Q: What does RPBE//rev-vdW-DF2 give for the CHCHCHC adsorbate on Rh(100) (remark: the same calculation in rev-vdW-DF2 missed its lab check)?
A: The E_f (vs. CH4(g), H2(g)) is 4.92 eV.

Q: What does r²SCAN + T-matrix and Boltzmann transport give for Fe_i in germanium (charge q = 0, 2S = 2, n_def = 1×10²⁰ cm⁻³, T = 300 K, BTE-RTA) (remark: this method missed its lab check; leaves out scattering by the defect's spin or reorientation; sensitive to a small gap between the defect's levels)?
A: The cut-off frequency below which phonon modes account for 50% of the lattice heat conduction is 1.1 THz and the mean free path below which phonons carry 50% of the heat is 660 nm.

Task: estimate the ωB97M-V/SMD//B3LYP-D4 result for hydrolysis of the Ge–O bond of Ge(OH)F2-OSiH3 (a cluster model of SiGe oxide) in aqueous solution (+3 explicit H2O, pure H2O, associative) (remark: this method missed its lab check).
Answer: gas-phase electronic energy component of the Gibbs free energy of activation at 25 °C 61.7 kJ/mol, implicit solvation contribution to the free energy barrier at 25 °C -29.0 kJ/mol, ΔZPE term of the free-energy barrier ΔG‡ at 25 °C -6.2 kJ/mol, ΔH‡_thermal (25 °C, excl. ZPE) 1.2 kJ/mol and ΔG‡ − ΔH‡ at 25 °C (entropic term, −TΔS‡) -1.6 kJ/mol

Q: What does r²SCAN+rVV10//rev-vdW-DF2 give for a NO adlayer on the Al/Cu-terminated (101) surface of θ-CuAl2 (slab cell with a surface area of 1.41 nm²) (remark: not checked against measurements; the surface itself rearranges; at best metastable in rev-vdW-DF2)?
A: The average adsorption energy per adsorbate at a coverage of 2.8 nm⁻² (negative if bound) is -3.06 eV, the average adsorption energy per adsorbate at a coverage of 7.1 nm⁻² (negative if bound) is -2.77 eV and the average adsorption energy per adsorbate at a coverage of 8.5 nm⁻² (negative if bound) is -2.38 eV.

Task: estimate the r²SCAN with semicore states result for a Zn atom (bonded to 5 O at 1.97 to 2.13 Å) in amorphous Ga-Zn oxide (Ga:Zn = 2:1) (defect-free, quenched sample 7) (remark: such values missed their lab check; a learned potential made the glass).
Answer: C_Q(⁶⁷Zn) 17.5 MHz

Task: estimate the binary-encounter-Bethe (BEB) theory on Hartree-Fock orbitals with an ωB97M-V threshold result for gaseous CoMe(CO)4 (name: tetracarbonyl(methyl)cobalt) (remark: not checked against measurements; its ionization threshold is unsure).
Answer: electron-impact total ionization cross section (TICS) at 10 eV 0.243 Å²

Task: estimate the ωB97X-D3(BJ) result for the gas-phase ligand exchange ReCl5 + AlI3 → ReCl4I + AlClI2.
Answer: reacting Re-Cl bond length in reactant 1 2.29 angstrom, Mayer bond order in reactant 1 of the Re–Cl bond involved in the reaction 1.04, net charge on the Re atom in reactant 1 by Hirshfeld partitioning 0.46 e, reacting Al-I bond distance in reactant 2 2.43 angstrom, second-reactant Mayer bond order for the Al–I bond that undergoes reaction 1.29 and Hirshfeld charge on Al in the second reactant 0.35 e

Task: estimate the r²SCAN result for substitutional F on the N site at a mixed-type threading dislocation with b = a + c in hexagonal gallium mononitride (P63mc) (Burgers vector b = 1/3⟨11-23⟩, ξ ∥ [0001], glide plane (1-100), most stable core structure found, defect spacing of 10.4 Å along the dislocation line) (remark: not checked against measurements).
Answer: core-site defect level (+2/0) above bulk Ev 1.28 eV and (+2/0) transition level above the bulk valence band maximum for the defect in bulk material 2.10 eV

Q: What does HISS give for a Ga vacancy near the Al2O3/GaN(0001) interface (0.8 Å inside GaN from interface 1, Al2O3/GaN on the (0001) Ga face) (remark: one site in one model; a metastable level in HSE06; a broken-symmetry spin state; the same calculation in HSE06 missed its lab check)?
A: The ε(0/-1) − E_VBM, GaN is 1.65 eV.

Q: What does r²SCAN+rVV10 give for the etch step (*O)3SiF + HF(g) + NH3(g) → (*O)2SiF2 + *OH + NH3(g) (HF breaking the Si-O back bond, with NH3 as the proton's relay) on silanol-terminated alpha-cristobalite SiO2 (101) surface, 4.9 OH nm⁻², all single silanols (1.63 nm² slab cell)?
A: The ZPE correction to the activation energy from the adsorbed state is -0.03 eV, the difference in zero-point vibrational energy between the transition state and the separated reactants is 0.17 eV and the ZPE correction to the reaction energy (separated reactants → separated products) is 0.10 eV.

Q: What does HISS give for a nearest-neighbor F_i–Si_C pair in 4H-carborundum (P63mc) (hexagonal C site, spin moment 0 μB in charge state +1 and 1 μB in charge state 0, metastable in charge state +1) (remark: one charge is never the lowest (negative U); one vibration describes it poorly; such values missed their lab check)?
A: The dimensionless Huang–Rhys coupling constant S for the defect relaxing in charge state +1 from its charge 0 geometry is 60, the effective phonon frequency ħΩ for charge state +1 in the +1/0 configuration coordinate diagram is 30 meV, the effective phonon frequency ħΩ for charge state 0 in the +1/0 configuration coordinate diagram is 42 meV and the photoluminescence linewidth at 0 K for recombination of a valence-band hole with the defect in charge state 0 is 0.31 eV.

Q: What does r²SCAN give for polar orthorhombic (Pca21) HfO2 with Sc on 6.25% of the cation sites and W on 3.12% of the cation sites (σ = 0, Hf29Sc2WO64 SQS (one configuration), homogeneous P reversal through Pbcm, O anions traversing the metal planes) (remark: not checked against measurements)?
A: The activation barrier for ferroelectric switching is 177.8 meV per formula unit, the energy offset of the reversed-polarization state from the starting state, without dopant migration is 1.7 meV per formula unit and the c-axis spontaneous polarization, half the polarization change on switching is 70.0 μC/cm².

Q: What does r²SCAN give for a nearest-neighbor H_i–Va_Al pair in aluminium nitride (charge -1, C1 but nearly Cs symmetry, local vibrational mode: the 2nd highest of 3, a bend or wag of H across its bond to N)?
A: The kinetic energy distribution (KED) fraction for the H atom in the defect is 0.88, the fractional contribution to the kinetic energy of the mode from one nitrogen atom located 1.03 Å from the defect hydrogen is 0.08 and the angle between the c axis and the displacement of the defect H atom is 55 deg.

Task: estimate the r²SCAN+rVV10 result for Pt_i in trigonal tellurium (P3121) (remark: this charge state isn't settled).
Answer: nearest-neighbor Pt-Te distance (charge state +2) 2.53 angstrom

Task: estimate the r²SCAN result for one B atom captured by the Nb monovacancy in cubic columbium carbide (Fm-3m) (B adjacent to 3 C) (remark: rough, from a coarse k-mesh).
Answer: trace of the relaxation volume tensor -1.8 Å³

Task: estimate the HSE06 on r²SCAN+rVV10 geometries result for a vacuum-separated Hf0.5Zr0.5O2 (010) slab containing 6 cation planes and constructed from the non-centrosymmetric orthorhombic structure (space group Pca2_1) (polar axis along c, alternating Hf and Zr planes, 2 H2O adsorbed per 27 Å² surface cell on each side) (remark: the same calculation in r2SCAN+rVV10 missed its lab check).
Answer: surface energy γ (mean of both faces, relative to the crystal and free H2O at 0 K) -0.06 J m⁻²

Task: estimate the PBE0-D3(BJ)//ωB97X-D3(BJ) result for the initial complex formed between InCl3 and SiHCl in the gas phase en route to the insertion product In(SiHCl2)Cl2 (spin multiplicity 1) (remark: not checked against measurements).
Answer: enthalpy relative to the separated reactants at 298 K -106.5 kJ/mol

Q: What does PBEsol give for cubic trinickel aluminide (Pm-3m) (AuCu₃-type (L1₂))?
A: The unit cell dimension a is 3.522 angstrom.
When it is measured, a = 3.561 Å (L1_2).

Task: estimate the r²SCAN result for an O atom (bonded to 3 In; 2.86 Å from the defect) at interstitial H (charge -1; as a hydroxyl; nearest metals In at 2.6 Å, In at 2.6 Å, In at 2.7 Å, Zn at 2.9 Å and In at 2.9 Å) in amorphous In-Zn-O with In:Zn = 5:1 (remark: not checked against measurements; a learned potential made the glass; it may ionize in a larger cell; metals trap two of the electrons, and in HSE06 such forms are almost never as stable as charge +1; includes a lasting rearrangement of the glass; without the cell's charged background, about 0.2 eV higher per unit of positive charge; with the core hole its sign may differ).
Answer: O 1s XPS binding energy shift (initial-state approximation) referenced to the mean of all O sites in the defect-free film -0.08 eV and initial-state ΔBE(O 1s) vs. the same atom without the defect -0.24 eV

Task: estimate the optB88-vdW//rev-vdW-DF2 result for SiHCl3* → SiCl3* + H* on CoSi2(111), Si-terminated, 6.3 CH2CHCH2 nm⁻² precoverage (slab cell with a surface area of 1.12 nm²) (remark: the same calculation in rev-vdW-DF2 missed its lab check on clean surfaces' barriers; the barrier may be too high, as the path starts above the reactants' lowest state; the surface itself rearranges; the layer rearranges into a higher form than its reference, and a lower one may exist; the search may have missed a lower arrangement of the layer; the barrier may be too low, as DFT didn't follow the whole path).
Answer: transition-state energy relative to the gas-phase reactant 1.47 eV

Task: estimate the transition-state theory on RPBE//r²SCAN+rVV10 result for the etch step CF3I(g) → CF3 (on 1 O) + I (on 1 Al), with the surface's O-Al and O-Al formed (CF3I breaking its C-I bond) on clean (0001) face of α-phase Al2O3 (A_cell = 1.37 nm²) (remark: not checked against measurements; the saddle may be that of another motion).
Answer: log₁₀ of the barrier-crossing rate (s⁻¹ per free site) from the gas phase at 25 °C and 1 Torr -34.8, log₁₀ of the barrier-crossing rate (s⁻¹ per free site) from the gas phase at 250 °C and 1 Torr -19.2 and log₁₀ of the barrier-crossing rate (s⁻¹ per free site) from the gas phase at 600 °C and 1 Torr -10.7

Q: What does harmonic transition-state theory on RPBE//rev-vdW-DF2 give for the bond-breaking step that turns adsorbed CH2C into adsorbed CHC plus hydrogen adatom on Si/Ti-terminated Ti5Si3(0001) (remark: the program warned about an electronic state; an adsorbed atom has sunk below the surface)?
A: The log10(kf/s⁻¹) at 200 °C is 12.7, the log10(kf/s⁻¹) at 300 °C is 12.8 and the log10(kf/s⁻¹) at 400 °C is 12.8.

Q: What does TASK give for O interstitial near the amorphous HfO2/amorphous SiO2 interface (d = 5.0 Å into a-SiO2 (interface 1), coordination 1 O + 1 Si for charge 0 and 2 Si for charge -2) (remark: one site in one model; the same calculation in HSE06 missed its lab check)?
A: The Fermi level above the amorphous HfO2 VBM at which charge states 0 and -2 have equal formation energy is 2.90 eV.

Task: estimate the r²SCAN+rVV10 result for polar orthorhombic (Pca21) HfO2 with Cr on 12.5% of the cation sites and compensating vacancies on 3.12% of the O sites (stress-free, one quasi-random Hf28Cr4O62 cell, uniform polarization reversal with oxygen crossing the cation planes, through Pbcm) (remark: includes an atom's hop to another site).
Answer: volume per cation site at the transition state 32.49 Å³ and calculated electronic band gap (at the transition state) 1.90 eV

Q: What does HISS give for interstitial H near the interface of SiO2 on Si0.5Ge0.5(001) strained to Si (0.6 Å into the amorphous SiO2 from interface 1, bonded to 2 Si at charge +1, bonded to 1 Si at charge -1) (remark: one site in one model; a metastable level in HSE06; its rebonding leaves an atom further out short of a bond; the same calculation in HSE06 missed its lab check)?
A: The ε(+1/0) − E_VBM, Si0.5Ge0.5 is 0.43 eV and the ε(0/-1) − E_VBM, Si0.5Ge0.5 is 0.36 eV.

Q: What does r²SCAN+rVV10//rev-vdW-DF2 give for the reaction MoH2(EtCp)2* → MoH2(cyclo[C(CH2CH2)CHCHCHCH])(EtCp)* + H* on Mo(110) precovered with 9.1 O per nm² (slab cell with a surface area of 1.75 nm²) (remark: the same calculation in rev-vdW-DF2 missed its lab check on clean surfaces' barriers; an adsorbate's ring lies on the surface, and has nearly left its metal)?
A: The forward activation barrier from the adsorbed reactant is 0.97 eV.

Task: estimate the HSE06 on r²SCAN+rVV10 geometries result for polar orthorhombic (Pca21) Hf0.5Zr0.5O2 with Sr on 3.12% of the cation sites and W on 3.12% of the cation sites (fully relaxed, one Hf15Zr15SrWO64 SQS, uniform switching through the tetragonal P4_2/nmc structure).
Answer: calculated electronic band gap (at the transition state) 4.36 eV

Task: estimate the HSE06 result for Al on Ti's site next to interstitial H in rutile TiO2 (P42/mnm) (charge +1, spin 1/2, about C1 symmetry, nucleus: Ti with 6 O at 1.83 to 2.16 Å, 2.14 Å from the atom with the most spin).
Answer: site-projected net spin of p character (PAW sphere) -0.003 electrons and d-projected spin magnetization within the atom's PAW sphere -0.015 electrons

Q: What does r²SCAN give for an H atom (neighbours Ga at 1.58 Å (which has 3 O), Ga at 2.13 Å (3 O); nearest O at 2.58 and 2.76 Å) at an O vacancy holding one H (charge 0; as H on metal; the missing O was bonded to 1 In and 2 Ga; nearest metals Ga at 1.8 Å, Ga at 1.9 Å, In at 2.5 Å, In at 3.3 Å and Ga at 3.4 Å) in amorphous In-Ga-O with In:Ga = 1:2 (remark: not checked against measurements; a learned potential made the glass; this form is never the stable one in HSE06)?
A: The one-third of the trace of the ¹H hyperfine tensor is 61.4 MHz, the principal value of A(¹H) with the smallest magnitude is 52.1 MHz, the intermediate-magnitude principal value of the ¹H hyperfine tensor is 52.8 MHz and the ¹H hyperfine coupling tensor principal component (largest in magnitude) is 79.3 MHz.

Q: What does r²SCAN-D4//rev-vdW-DF2 give for the sublimation 1/2 Zr2(C7H17N2O)2(OiPr)6(s) → ZrC16H38N2O4(g) (C7H17N2O has SMILES CN(C)CC([O-])CN(C)C) (molecular crystal, sp. gr. C2/c, Z_prim = 4, one ordered configuration of the disordered crystal) (remark: the same calculation in rev-vdW-DF2 missed its lab check on differences between like compounds)?
A: The sublimation energy at 0 K without ZPE is 161.8 kJ/mol and the enthalpy of sublimation at 298 K, estimated as the static sublimation energy minus 2RT is 156.8 kJ/mol.

Task: estimate the PBEsol result for polar orthorhombic (Pca21) Hf0.5Zr0.5O2 with Al on 6.25% of the cation sites and H on 3.12% of the anion sites (stress-free, one Hf15Zr15Al2O62H2 SQS, monodomain, 1 = long axis, 3 = polarization direction with fluorite as the nonpolar reference) (remark: not checked against measurements).
Answer: d33 -2.4 pm/V, d31 -2.8 pm/V, d32 -2.2 pm/V, d15 -3.7 pm/V, d24 9.7 pm/V and effective piezoelectric coefficient d33,f of a clamped film along c -3.99 pm/V

Q: What does PBEsol ΔSCF on r²SCAN+rVV10 geometries give for a surface W atom (bonded to O and 10 W, and to In of the adsorbate; 1.2 Å below the adsorbate-free surface's top heavy atom; one of 2 alike) beside the adsorbed product of the step InMe3 → InMe2* + Me* on p(2×1)-O/W(110) (0.5 ML, threefold hollow) (adsorption density 0.88 nm⁻²) (remark: its lab check passed, but had no case like this; the product may have lower forms)?
A: The EB(W 4f7/2) (EF = 0, calibrated to one experimental line) is 31.42 eV and the EB(W 4f7/2) − EB(substrate W 4f7/2) is 0.03 eV.